Computed values

When the band of the symmetric Al-O stretch of OH bonded to Al (mixed with the Al-O stretch of O bonded to Al and Si; bend of OH bonded to Al; one mode per cell) at the reacting site before the step Al-O-H* + Hf(NMe2)4 → Al-O-Hf(NMe2)3* + HNMe2 (earlier: AlMe3 monomer binds at O-H and loses Me as CH4, then H2O replaces the grafted group's Me with OH, releasing CH4 (twice)) on hydroxylated α-cristobalite SiO2(101) (single silanols, 4.9 OH/nm²) (cell area 1.6 nm²) is calculated with rev-vdW-DF2 (remark: such values missed their lab check in r2SCAN+rVV10; less sure, as it couples to atoms that were held), the harmonic frequency ω is 771 cm⁻¹. When the band of the bend of OH bonded to Hf (one mode per cell) at the reacting site before the step O-H* + AlMe3 → O-AlMe2* + CH4 on hydroxylated (-111) face of monoclinic-phase HfO2 with singly coordinated OH at 2.3 nm⁻² and bridging OH at 2.3 nm⁻² (cell area 1.3 nm²) is calculated with rev-vdW-DF2 (remark: such values missed their lab check in r2SCAN+rVV10), the harmonic frequency ω is 679 cm⁻¹. When the band of the antisymmetric Si-O stretch of O bonded to C and Si (mixed with the O-C stretch of CH3 bonded to O; one mode per cell) at the reacting site after the step Si-H* + Si(nPr)(OMe)3 → Si-Si(nPr)(OMe)2* + MeOH on Si(100)-(2×1):H with one H bonded to each Si of every dimer (cell area 1.2 nm²) is calculated with r2SCAN+rVV10 (remark: the product may have lower forms), the harmonic frequency ω is 811 cm⁻¹ and the harmonic frequency of the deuterated isotopologue (D replacing H) is 773 cm⁻¹. When the band of the skeletal bend at CH bonded to two C and Rh (mixed with the skeletal bend at Rh bonded to two C and 9 Rh; the highest in wavenumber of 3 such; one mode per cell) at the reacting site before the step C5H5* + H* → CpH (earlier: CpH dissociates at a bond to H) on bare Rh(111) (1.0 nm² cell) is calculated with rev-vdW-DF2 (remark: such values missed their lab check in r2SCAN+rVV10), the harmonic frequency ω is 749 cm⁻¹. We ran PBEsol at r2SCAN's lattice on a Si-for-Al substitution adjacent to a C-for-O substitution (Si_Al–C_O) in alpha-Al2O3 (charge +2, C1 symmetry, local vibrational mode: the only one, shared by the defect's C and Si) (remark: its lab check passed, but had no case like this) and found that its harmonic mode frequency ω (80-site supercell, Brillouin zone sampled at one point) is 938 cm⁻¹. We ran r2SCAN+rVV10 on the band of the antisymmetric Hf-N stretch of NH2 bonded to Hf (mixed with the rock of NH2 bonded to Hf; the lower in wavenumber of 2 such; one mode per cell) at the reacting site after the step N-H* + N-Hf(NH2)3* → (N)2Hf(NH2)2* + NH3 (earlier: HfCl4 binds at N-H and loses Cl as HCl, then NH3 replaces the grafted group's Cl with NH2, releasing HCl (three times)) on β-Si3N4(0001) with NH2 and NH coverages of 6.0 and 6.0 nm⁻² (cell area 1.5 nm²) (remark: such values missed their lab check in r2SCAN+rVV10; the product may have lower forms) and found that its harmonic frequency ω is 500 cm⁻¹. We ran HSE06 at r2SCAN's lattice on a Sc-for-Ga substitution adjacent to a F-for-N substitution (Sc_Ga–F_N) in GaN (charge +2, Cs symmetry, local vibrational mode: the only one, mainly a stretch of Sc-F, in a phonon gap) (remark: its lab check passed, but had no case like this) and found that its harmonic frequency ω is 422 cm⁻¹. When a P interstitial (P_i) in InP (charge +1, Cs symmetry, local vibrational mode: the 7th highest of 7 found about its light atoms, in a phonon gap) is calculated with r2SCAN meta-GGA (remark: its lab check passed, but had no case like this), the harmonic frequency ω is 196 cm⁻¹.